{"compound": "GeV2O4", "space_group": "Fd-3m", "system": "temperature: 300", "method": "Boltzmann equation in PET-OMat, on a structure that the potential relaxed and DFT didn't", "average phonon thermal conductivity at room temperature from Boltzmann transport with an ML potential [W/(m K)]": 32.63, "κ_ph at room temperature along the most thermally conductive direction, from the BTE using a machine learning potential (MLP) [W/(m K)]": 32.63, "κ_L along the lowest-κ direction at room temperature (MLIP, BTE) [W/(m K)]": 32.63, "lattice thermal conductivity anisotropy ratio κ_max/κ_min at room temperature (BTE, machine-learned potential)": 1.00, "average lattice thermal conductivity without isotope scattering at room temperature from the Boltzmann transport equation with a machine-learned interatomic potential [W/(m K)]": 33.33, "MLIP-predicted mean relative line width of the phonon modes at room temperature from the Peierls-Boltzmann equation [%]": 0.56}
{"compound": "YScSi2O4N2", "space_group": "P-1", "method": "r²SCAN", "magnetic moment [μB/atom]": 0.00}
{"compound": "TlTaSe3", "space_group": "Pnma", "system": "temperature: 300", "method": "Boltzmann equation in PET-MAD, on a structure that the potential relaxed and DFT didn't", "average phonon thermal conductivity at room temperature from Boltzmann transport with an ML potential [W/(m K)]": 0.59, "κ_ph at room temperature along the most thermally conductive direction, from the BTE using a machine learning potential (MLP) [W/(m K)]": 1.28, "κ_L along the lowest-κ direction at room temperature (MLIP, BTE) [W/(m K)]": 0.24, "lattice thermal conductivity anisotropy ratio κ_max/κ_min at room temperature (BTE, machine-learned potential)": 5.26, "average lattice thermal conductivity without isotope scattering at room temperature from the Boltzmann transport equation with a machine-learned interatomic potential [W/(m K)]": 0.60, "MLIP-predicted mean relative line width of the phonon modes at room temperature from the Peierls-Boltzmann equation [%]": 6.73}
{"compound": "BeGeSb2", "space_group": "I-42d", "method": "r2SCAN+rVV10", "volume [A^3/atom]": 25.1}
{"compound": "Ni3InGe2", "space_group": "P6/mmm", "system": "element: In", "method": "a learned potential, harmonic, on a structure that the potential relaxed and DFT didn't", "MLIP-predicted lowest ω_opt(Γ) (< 0 if imaginary) [cm-1]": 69, "highest Γ-point phonon frequency without LO-TO splitting (machine-learning potential) [cm-1]": 300, "phonon ω_min over cell-doubling q (ML potential, < 0 if imaginary) [cm-1]": 60, "most negative phonon frequency (MLIP, 0 if no imaginary modes) [cm-1]": 0, "MLIP maximum phonon frequency [cm-1]": 330, "first moment of the normalised phonon DOS from a machine-learned potential [cm-1]": 174}
{"compound": "ZnBe15O16", "space_group": "R3m", "method": "r²SCAN", "incompressibility [GPa]": 217}
{"compound": "SnBi8Se", "space_group": "R-3m", "method": "r2SCAN+rVV10", "shear elastic modulus [GPa]": 29, "Young's modulus E [GPa]": 73}
{"compound": "HfW2N4", "space_group": "Pbcn", "method": "r²SCAN", "density ρ [g/cc]": 12.73, "cohesive energy [eV atom⁻¹]": 7.07}